formula & system & method & remark & result \\
\hline
missing O atom near the interface of amorphous Al₂O₃ with amorphous In₃GaZn₂O₈ & 2.6 Å into the a-In₃GaZn₂O₈ from interface 1 & HSE06 & one site in one model; a metastable level; the glass itself may hold the carrier; this method missed its lab check & E_t − E_v (+1/0), a-In₃GaZn₂O₈ 2.02 eV \\
V_O with 2 N substituting for 2 adjacent O, near the amorphous HfO₂/amorphous In₃GaZn₂O₈ interface & 0.5 Å into the a-In₃GaZn₂O₈ from interface 1 & r²SCAN & one site in one model; one charge is only metastable; the glass itself may hold the carrier; a nearby site is lower; a lower state of another sort isn't counted; the defect moves or rebonds away from this site; includes a wider rearrangement of the stack; the same calculation in HSE06 missed its lab check & E_t − E_v (+3/+2), a-In₃GaZn₂O₈ 1.56 eV \\